Simulation summary

We ran ωB97M-V//ωB97X-D3(BJ) on the gas-phase ion-pair formation e⁻ + As(tBu)Cl2 → AsCl2⁻ + tBu⁺ + e⁻ (remark: not checked against measurements; a ground state's spin is unsure) and found that its thermochemical threshold at 0 K is 7.32 eV.
When the gas-phase dissociative electron attachment e⁻ + SnMeBr → SnMe + Br⁻ is calculated with PBE0-D3(BJ)//ωB97X-D3(BJ) (remark: not checked against measurements), the thermochemical threshold at 0 K is 0.20 eV.
We ran PBE0-D3(BJ)//ωB97X-D3(BJ) on the gas-phase dissociative electron attachment e⁻ + Mo(CO)4(CNMe) → Mo(CO)3(CNMe)⁻ + CO (CNMe: methyl isocyanide) (remark: not checked against measurements) and found that its thermochemical threshold at 0 K is 0.43 eV.
When the gas-phase EI fragmentation pathway LaO(OH) + e⁻ → La(OH) + O⁺ + 2e⁻ is calculated with PBE0-D3(BJ)//ωB97X-D3(BJ) (remark: not checked against measurements), the thermochemical threshold at 0 K is 20.90 eV.
When dissociative ionization of gas-phase SiFBr2I by electron impact to give SiBr2I⁺ + F + 2e⁻ is calculated with PBE0-D3(BJ)//ωB97X-D3(BJ) (remark: not checked against measurements), the thermochemical threshold at 0 K is 13.57 eV.
We ran CCSD(T)//ωB97X-D3(BJ) on the gas-phase dissociative ionization e⁻ + AlCl3(OH2) → AlCl2(OH2) + Cl⁺ + 2 e⁻ (remark: not checked against measurements) and found that its thermochemical threshold at 0 K is 18.16 eV.
We ran B2GP-PLYP-D3(BJ)//ωB97X-D3(BJ) on the gas-phase EI fragmentation pathway SnFCl3 + e⁻ → SnFCl2 + Cl⁺ + 2e⁻ (remark: not checked against measurements) and found that its thermochemical threshold at 0 K is 16.39 eV.
We ran PBE0-D3(BJ)//ωB97X-D3(BJ) on the gas-phase dissociative electron attachment e⁻ + MnCl(CO)2 → Mn(CO)2 + Cl⁻ (remark: not checked against measurements) and found that its thermochemical threshold at 0 K is 0.60 eV.
When the gas-phase ion-pair formation e⁻ + MnMe2 → MnMe⁺ + CH3⁻ + e⁻ is calculated with CCSD(T)//ωB97X-D3(BJ) (remark: not checked against measurements), the thermochemical threshold at 0 K is 9.36 eV.
We ran ωB97M-V//ωB97X-D3(BJ) on the gas-phase dissociative electron attachment e⁻ + TaCl4(NSi2H6) → TaCl3(NSi2H6) + Cl⁻ (remark: not checked against measurements) and found that its thermochemical threshold at 0 K is 0.24 eV.
When the H⁻ + CFI⁺ ion-pair channel of gas-phase CHFI under electron impact is calculated with PBE0-D3(BJ)//ωB97X-D3(BJ) (remark: not checked against measurements), the thermochemical threshold at 0 K is 12.04 eV.
When the gas-phase dissociative ionization e⁻ + InF3(py) → InF2(py) + F⁺ + 2 e⁻ (py: pyridine) is calculated with B2GP-PLYP-D3(BJ)//ωB97X-D3(BJ) (remark: not checked against measurements), the thermochemical threshold at 0 K is 22.17 eV.
When the gas-phase electron-impact dissociative ionization FeF(CO)4 + e⁻ → CO⁺ + FeF(CO)3 + 2e⁻ is calculated with ωB97M-V//ωB97X-D3(BJ) (remark: not checked against measurements; a ground state's spin is unsure), the thermochemical threshold at 0 K is 14.77 eV.
When the Cl⁻ + SiCl2(NSi2H6)⁺ ion-pair channel of gas-phase SiCl3(NSi2H6) under electron impact is calculated with ωB97M-V//ωB97X-D3(BJ) (remark: not checked against measurements), the thermochemical threshold at 0 K is 8.05 eV.
We ran PBE0-D3(BJ)//ωB97X-D3(BJ) on the gas-phase ion-pair formation e⁻ + GeH2(AsH3) → GeH2⁻ + AsH3⁺ + e⁻ (remark: not checked against measurements) and found that its thermochemical threshold at 0 K is 9.34 eV.
When the gas-phase ion-pair formation e⁻ + NiCl2(NMe3) → NiCl(NMe3)⁺ + Cl⁻ + e⁻ is calculated with PBE0-D3(BJ)//ωB97X-D3(BJ) (remark: not checked against measurements), the thermochemical threshold at 0 K is 7.23 eV.
When the gas-phase dissociative ionization e⁻ + SiH3(nPr) → SiH2(nPr)⁺ + H + 2 e⁻ is calculated with CCSD(T)//ωB97X-D3(BJ) (remark: not checked against measurements), the thermochemical threshold at 0 K is 10.88 eV.
We ran ωB97M-V//ωB97X-D3(BJ) on the gas-phase dissociative ionization e⁻ + ZrF4(OH2) → ZrF3(OH2)⁺ + F + 2 e⁻ (remark: not checked against measurements) and found that its thermochemical threshold at 0 K is 12.97 eV.
When the gas-phase dissociative electron attachment e⁻ + Ni(CO)2(PMe3) → Ni(CO)2⁻ + PMe3 is calculated with ωB97M-V//ωB97X-D3(BJ) (remark: not checked against measurements; the double hybrid and the other functionals disagree), the thermochemical threshold at 0 K is 1.01 eV.
We ran PBE0-D3(BJ)//ωB97X-D3(BJ) on the gas-phase ion-pair formation e⁻ + SrF → Sr⁺ + F⁻ + e⁻ (remark: not checked against measurements) and found that its thermochemical threshold at 0 K is 7.93 eV.
When the dipolar dissociation (DD) channel e⁻ + CH3CF=CH2 → H⁻ + [CH3CFCH]⁺ + e⁻ (gas phase) (parent molecule: 2-fluoropropene) is calculated with PBE0-D3(BJ)//ωB97X-D3(BJ) (remark: not checked against measurements), the thermochemical threshold at 0 K is 13.19 eV.
When the gas-phase dissociative ionization e⁻ + AlHCl → AlCl + H⁺ + 2 e⁻ is calculated with CCSD(T)//ωB97X-D3(BJ) (remark: not checked against measurements), the thermochemical threshold at 0 K is 15.08 eV.
When the gas-phase dissociative ionization e⁻ + HfCp2Cl → HfCp2 + Cl⁺ + 2 e⁻ is calculated with r2SCAN-D4//ωB97X-D3(BJ) (remark: not checked against measurements; a ground state's spin is unsure), the thermochemical threshold at 0 K is 18.44 eV.
When the S⁻ + SnS⁺ ion-pair channel of gas-phase SnS2 under electron impact is calculated with r2SCAN-D4//ωB97X-D3(BJ) (remark: not checked against measurements), the thermochemical threshold at 0 K is 9.57 eV.
When the gas-phase EI fragmentation pathway GeHF3 + e⁻ → GeHF2 + F⁺ + 2e⁻ is calculated with r2SCAN-D4//ωB97X-D3(BJ) (remark: not checked against measurements), the thermochemical threshold at 0 K is 22.89 eV.
When the gas-phase EI fragmentation pathway FeOCl2 + e⁻ → FeCl2 + O⁺ + 2e⁻ is calculated with PBE0-D3(BJ)//ωB97X-D3(BJ) (remark: not checked against measurements; the double hybrid and the other functionals disagree), the thermochemical threshold at 0 K is 15.94 eV.
When the gas-phase EI fragmentation pathway RuOI + e⁻ → RuO + I⁺ + 2e⁻ is calculated with PBE0-D3(BJ)//ωB97X-D3(BJ) (remark: not checked against measurements; includes a large, rough spin-orbit shift; a ground state's spin is unsure), the thermochemical threshold at 0 K is 12.91 eV.
We ran r2SCAN-D4//ωB97X-D3(BJ) on the gas-phase dissociative ionization e⁻ + Ru(chd)(CO) → Ru(CO) + chd⁺ + 2 e⁻ (chd: 1,3-cyclohexadiene) (remark: not checked against measurements) and found that its thermochemical threshold at 0 K is 10.43 eV.
When electron-impact ion-pair formation from gas-phase SiH(OH)3 yielding SiH(OH)2⁺ and OH⁻ is calculated with PBE0-D3(BJ)//ωB97X-D3(BJ) (remark: not checked against measurements), the thermochemical threshold at 0 K is 10.91 eV.
We ran ωB97M-V//ωB97X-D3(BJ) on the gas-phase dissociative ionization e⁻ + GeH3(OSiMe3) → GeH3⁺ + OSiMe3 + 2 e⁻ (remark: not checked against measurements) and found that its thermochemical threshold at 0 K is 12.28 eV.
When the H⁻ + SnH2(NiPr2)⁺ ion-pair channel of gas-phase SnH3(NiPr2) under electron impact is calculated with B2GP-PLYP-D3(BJ)//ωB97X-D3(BJ) (remark: not checked against measurements), the thermochemical threshold at 0 K is 8.66 eV.
When the gas-phase EI fragmentation pathway Mo(C2H4)(CO)4 + e⁻ → [Mo(C2H4)(CO)3]⁺ + CO + 2e⁻ is calculated with r2SCAN-D4//ωB97X-D3(BJ) (remark: not checked against measurements), the thermochemical threshold at 0 K is 9.47 eV.